Formula; Symmetry; Case; Method; Remark; Result
CoSi2; #225; cleavage fracture along a (111) sheet of C_i defects, fluorite-type structure, 2.05 C per nm² or 1 per 4 primitive cells of the plane, neutral cell, cut between atomic planes 1.53 Å apart, with Si outermost on both sides; r2SCAN meta-GGA; -; rigid separation energy (rigidly separated, far apart) 3.340 J/m²
Re; #194; interstitial F diffusion, in the fastest direction, along [001], under 1 bar each of HF and H2, as if the solution stayed dilute and no compound formed; PBEsol + harmonic transition-state theory on rescaled r²SCAN geometries and vibrations; "not checked against measurements; reaching this path from the most stable site may cost more"; "log10 of the permeability in atoms/(m s) (100 °C) -61.3; log10 of the permeability in atoms/(m s) (400 °C) -26.2; log10 of the permeability in atoms/(m s) (800 °C) -9.9"
interstitial O near the interface of amorphous HfO2 on amorphous Al2O3; -; 5.8 Å into the amorphous HfO2 from interface 1, bonded to 3 Hf + 1 O at charge +2, bonded to 4 Hf at charge -2; HSE06 hybrid DFT; "one site in one model; the defect moves or rebonds away from this site; its depth differs with its charge"; "net spin moment (charge state -2) 0.00 μB; length of the O atom's shortest bond, to Hf (charge state -2) 2.099 Å; intrinsic atomic orbital (IAO) charge of the O atom (charge state -2) -0.81 e"
substrate-free Hf0.5Zr0.5O2 film 5 cation layers thick, cut parallel to the (211) plane of the antipolar Pbca crystal; -; indexed on a 10.0 × 5.2 × 5.1 Å cell, Hf and Zr in alternate planes, with 8 H2O taken up on each face per 90 Å² cell; r²SCAN+rVV10; "not checked against measurements; some molecules are loosely bound and turn easily; sensitive to the arrangement of H"; "mean bond length of OH bound to 3 cations (at the face with the lower vacuum level) 2.29 Å; mean Bader charge of OH bound to 3 cations (at the face with the lower vacuum level) -0.70 e"
the aqueous cleavage of the Ti-N bond of TiF3-NHTi(OH)3 (a cluster model of the oxidised surface of a nitride of Ti) by H2O2 (keeping its O-O bond); -; 3 further explicit waters, etchant at 1 mol/L, a path on which the metal first binds the new group; B3LYP-D4/C-PCM; "this method missed its lab check; the metal has fewer neighbors than in many solids, so may react far more easily than its film; the metal may hold too few waters; ωB97M-V's barriers on metals are below measured ones; forms with a further bridge, which can be much lower, were left out"; Gibbs energy rise at 25 °C (between the two points that set ωB97M-V's barrier) 15.4 kJ/mol
MgZnSe2; P-4m2; Sb on Mg's site, an ordered alloy; r²SCAN+rVV10 with HSE06 band edges; such peaks were too low in GaN; emission peak if radiative (hole capture at charge 0) 1.32 eV
amorphous Ga-Zn-O with Ga:Zn = 2:1; -; "Ga atom (bonded to 4 O; 3.61 Å from the defect) at an O vacancy with one H 3.4 Å away (charge +1; as H on metal; the missing O was bonded to 2 Ga and 1 Zn; the metals nearest to the vacant site are Ga at 1.7 Å, Ga at 2.0 Å, Zn at 2.1 Å, Ga at 3.3 Å and Zn at 3.4 Å)"; HSE06 on r²SCAN geometries; "such values missed their lab check; a learned potential made the glass; the sign means little, as η is near 1"; quadrupole coupling C_Q of ⁷¹Ga 9.9 MHz
amorphous Ga2O3; -; "Ga atom (bonded to 4 O; 3.58 Å from the defect) at an O vacancy holding one H (charge -1; as H on metal; the missing O was bonded to 3 Ga; nearest metals Ga at 1.7 Å, Ga at 1.7 Å, Ga at 2.0 Å, Ga at 3.3 Å and Ga at 3.3 Å)"; r2SCAN meta-GGA; "such values missed their lab check; a learned potential made the glass; metals trap two of the electrons; the sign means little, as η is near 1"; "quadrupole coupling C_Q of ⁷¹Ga 10.5 MHz; field-gradient asymmetry η 0.97"
gas-phase ligand-exchange reaction GeH(CH3)3 + Al(CH3)3 → Ge(CH3)4 + AlH(CH3)2; -; -; ωB97X-D3(BJ); -; "reaction entropy at 298 K and 1 bar -8.4 J/(mol K); zero-point contribution to the reaction enthalpy -0.7 kJ/mol"
amorphous In-Ga oxide (In:Ga = 3:1); -; "O atom (bonded to 2 In and 2 Ga; 2.93 Å from the defect) at an O vacancy with one H 2.6 Å away (charge -1; as H on metal; the missing O was bonded to 3 In; the metals nearest to the vacant site are In at 1.6 Å, In at 2.2 Å, In at 2.5 Å, In at 2.8 Å and Ga at 3.0 Å)"; HSE06 on r²SCAN geometries; "such values missed their lab check; a learned potential made the glass; it may ionize in a larger cell; metals trap two of the electrons, and in HSE06 such forms are almost never as stable as charge +1"; quadrupole coupling C_Q of ¹⁷O 3.35 MHz
monoclinic HfO2; -; Zr_Hf–N_i center, charge -1, on the O site with 3 Hf at 2.04 to 2.14 Å, atom: O with 1 N at 1.51 Å, 2 Hf at 2.10 to 2.30 Å and 1 Zr at 2.19 Å, 1.5 Å from the defect; r2SCAN meta-GGA; -; "Bader charge of O (ground state) -0.91 e; change in the Bader charge of O (from the perfect crystal) 0.38 e"
single Al atom adsorbed on the Cu(110) surface at a biaxial tensile strain of 3%; -; -; r²SCAN+rVV10; "this method missed its lab check on metal adatoms; one such structure, met by chance"; adsorption energy from the free atom, once it has entered or rearranged the surface -4.421 eV
CH3CCHC(CH3)O on the mixed aluminum/ruthenium-terminated RuAl (110) surface; -; -; rev-vdW-DF2; this method missed its lab check; formation energy (against CH4(g), H2O(g) and H2(g)) 3.63 eV
a regular C-O bond near the interface of SiO2 on 4H-SiC(1-100); -; 0.4 Å into the amorphous SiO2 from interface 1, total charge 0, reaction: C-O + H2O → C-OH + H-O; r2SCAN meta-GGA; "one path at one site in one model; may include a change elsewhere in the stack; the products have a lower arrangement; not checked against measurements"; reverse barrier 1.30 eV
gas-phase reaction Ru(CO)4(PF3) → Ru(CO)4 + PF3; -; -; a collision-limit estimate on CCSD(T)//PBE0-D3(BJ); not checked against measurements; "log10 of an upper bound on the high-pressure rate constant in s⁻¹ (200 °C) 3.4; log10 of an upper bound on the high-pressure rate constant in s⁻¹ (300 °C) 6.1; log10 of an upper bound on the high-pressure rate constant in s⁻¹ (400 °C) 8.0"
elementary step Si3H8* → SiH3SiH2SiH2* + H* on NiSi2(111) (Si termination) with CH2CHCH2 pre-adsorbed at 5.2 per nm²; -; 1.15 nm² cell; harmonic transition-state theory on rev-vdW-DF2; "this method missed its lab check on clean surfaces' barriers; the surface itself rearranges; the layer has a lower arrangement that the search missed; the search may have missed a lower arrangement of the layer; the barrier may be too low, as DFT didn't follow the whole path"; "log10 of the forward rate constant in s⁻¹ (200 °C) -7.7; log10 of the forward rate constant in s⁻¹ (300 °C) -4.3; log10 of the forward rate constant in s⁻¹ (400 °C) -1.8; log10 of the backward rate constant in s⁻¹ (300 °C, per site at unit coverages) -4.0"